First-principles data

| Formula | Space group | System | expt. | Functional | Remark | Result |
|---|---|---|---|---|---|---|
| Fe5Co4 | I4/mmm | u: 6.2, double counting: fixed, bands: r2scan, kelvin: 600 | - | r²SCAN+DMFT at 600 K with U = 6.2 eV and a fixed double counting, paramagnetic, with an assumed rate for phonons | - | ρ (paramagnetic, DMFT, T = 600 K) 79 uOhm cm; S(600 K) from paramagnetic DMFT -6 uV/K |
| rhombohedral Al4Hf2C5 | R-3m | - | - | the Boltzmann equation for a metal (r²SCAN, scaled by Ziman's formula, with PBEsol's spin-orbit correction) | - | ρph(77 K) from Ziman's formula (r2SCAN, with any SOC correction) 4.99 uOhm cm |
| BaRu4Sn6 | I-42m | - | - | r²SCAN+rVV10 | - | V/N 21.8 Å^3/atom |
| CrVMoO7 | P-1 | - | - | r²SCAN+U | - | mean free path at which the normalized cumulative κph reaches 0.5 at room temperature in r²SCAN+U BTE calculations 4.8 nm; four-phonon scattering fraction for heat-carrying modes at room temperature from the Boltzmann transport equation with r2SCAN+U 31.8 % |
| Ba(O2)2 | C2/c | - | - | r²SCAN+rVV10 | - | E_f -1.28 eV atom⁻¹ |
| Cs2Cu2TiTe4 | C222 | - | - | r²SCAN+rVV10 | - | lattice thermal conductivity along the a axis at room temperature from the Boltzmann transport equation with r2SCAN 1.56 W/(m K); lattice contribution to the thermal conductivity along b at room temperature (Boltzmann transport, r2SCAN meta-GGA) 1.07 W/(m K); κL along c at room temperature (r2SCAN-BTE) 1.44 W/(m K); mean free path above which phonons carry half of the heat at room temperature (Boltzmann transport, r²SCAN) 20.4 nm; direction-averaged phonon thermal conductivity of the isotopically pure crystal at room temperature from the Boltzmann transport equation with r2SCAN 1.37 W/(m K); τ_4ph⁻¹/τ_tot⁻¹ for heat-carrying modes (r2SCAN-BTE, T = 300 K) 12.9 % |
| Gd3AsO7 | Pnma | - | - | HSE06 | - | calculated direct band gap 4.54 eV |
| rhombohedral In2Bi2Se5 | R3m | - | - | r²SCAN+rVV10 | - | bulk modulus K 31 GPa |
| orthorhombic TiGd2O5 | - | - | - | Meep, on r²SCAN+U with the gap of HSE06 | - | ER of the wire-grid polarizer (WGP) at 193 nm 21.9 dB; WGP transmittance at 193 nm 23 % |
| Mg2Si | Fm-3m | - | - | full matrix elements in PBEsol, on HSE06's bands | - | electron mobility calculated with full electron–phonon matrix elements 610 cm2/V·s |
| gamma-AlTi | - | - | AlTi (L1_0, P4/mmm): cohesive energy 4.51 eV per atom; AlTi (γ, tetragonal, P4/mmm): density 3.84 g/cm³ | r2SCAN | - | mass per unit volume 3.86 g cm⁻³; decomposition energy ΔEd (compound minus competing phases) -22 meV per atom; E_coh per atom 4.58 eV atom⁻¹; D(EF) 0.76 per eV per atom |
| monoclinic Hg3SbBr2Cl | Pm | carriers: both | - | HSE06 | - | p-type Fermi surface complexity factor calculated with the HSE06 hybrid functional 3.9; assured hole Fermi surface complexity factor (HSE06) 3.9; min[E_VB1(k) − E_VB2(k)] for the top two valence bands near the VBM (HSE06) 0.56 eV; HSE06 max(⟨me*⟩, ⟨mh*⟩) 0.237 m_0 |
| cubic Co4Mn3Ge | Im-3m | j: 1.1, double counting: fixed, bands: r2scan, kelvin: 600, wavelength: 5000 | - | r²SCAN+DMFT at 600 K with J = 1.1 eV and a fixed double counting, paramagnetic, from the conductivity under 0.5 eV | - | ħω_p (DMFT, σ(ω) integrated from 0 to 0.5 eV) 3.54 eV |
| orthorhombic Tl2S5 | P212121 | - | - | r²SCAN+rVV10 | - | max. AOFM for longitudinal acoustic waves 423.92 10⁻¹⁵ s³/kg; highest value of the Brillouin figure n⁷p²/(ρv) 3358 10⁻⁹ m² s/kg; mean refractive index change per unit pressure 104.97 10⁻³ per GPa; stress-optical constant C_max 67.4 per TPa |
| X2-type Dy2SiO5 | - | gap: HSE06, wavelength: 589, thickness: 500 | - | r²SCAN with independent particles and HSE06's gap | - | polarization anisotropy of the absorption onset 0.51 eV; optical absorption coefficient α at 589 nm 0.00 per μm; maximum theoretical power conversion efficiency (PCE) of a solar absorber layer 500 nm thick 0.0 %; high-frequency dielectric constant ε∞ in the independent-particle approximation 3.17; Abbe coefficient 58.0 |
| orthorhombic CoSc3Si2 | Pnma | (201) surface plane | - | r2SCAN | - | specific surface energy 1.45 J m-2 |
| trigonal WAl2O6 | P-31m | - | - | r2SCAN | - | V/N 9.3 Å^3/atom |
| monoclinic MoTmO4F | P21/c | - | - | BSE on r²SCAN | - | X-ray linear dichroism (XLD) at the oxygen K edge 3.03 Mb; E_CBM − E_peak for the first O K-edge XANES peak (BSE) 2.7 eV |
| 1T-ZrS2 | - | - | density 3.87 g/cm³ (hexagonal) | optB86b-vdW | - | mass per unit volume 3.83 g cm⁻³; decomposition energy ΔEd (compound minus competing phases) -40 meV per atom |
| tetragonal Mo2Ba3O7 | I4/mmm | - | - | PBEsol | - | magnetic moment per atom 0.00 μB/atom |
| tetragonal AlZr4Ge | I422 | - | - | anisotropic Eliashberg theory in PBEsol | - | anisotropic Eliashberg Tc 0.3 K |
| CdSnBiSb | R3m | - | - | r²SCAN+rVV10 | - | modulus of rigidity (G) 9 GPa; modulus of elasticity 25 GPa |
| Ca2MgPd2 | Immm | - | - | r2SCAN | - | spectral bandwidth of optical hyperbolicity 0.00 eV; chroma C* 12; L* colour parameter 79; colour coordinate a* 9; color coordinate b* 7; smallest principal plasma frequency ħω_p 4.57 eV |
| hexagonal Rh6ZrGe4 | P-6m2 | (11-22) surface plane | - | r2SCAN | perhaps lowered by a distortion | specific surface energy 1.70 J m-2 |